Computed values

With DFT-r2SCAN, we obtain for Au impurity in RhSi (rhodium silicide) (space group Pnma) (chemical potentials bounded by the elemental phases or spontaneous vacancy formation, competing compounds not considered) (remark: this method missed its lab check; this route is in doubt) an equilibrium activation energy Q for diffusion via Rh vacancies in the Rh-rich limit, measured from its lowest-energy site of 5.88 eV and an equilibrium activation energy for diffusion by the Rh vacancy mechanism, relative to its most stable site (Si-rich limit) of 4.08 eV.